{"formula": "intermetallic RhNi4", "sg": "I4/mmm", "case": "(110) surface, 3.6 Å thick", "xc": "r²SCAN", "remark": "doubtful", "total magnetic moment per atom [μB per atom]": 0.90}
{"formula": "intermetallic VPt7", "sg": "I4/mmm", "case": "(100) surface, 7.8 Å thick", "xc": "LDA", "total magnetic moment per atom [μB per atom]": 0.04}
{"formula": "TiPd3Zn2", "sg": "P4/mmm", "xc": "r2SCAN+D3(BJ)-ATM", "total magnetic moment per atom [μB per atom]": 0.13}
{"formula": "K4CuP2 (potassium copper phosphide)", "sg": "R-3m", "xc": "r²SCAN", "total magnetic moment per atom [μB per atom]": 0.14}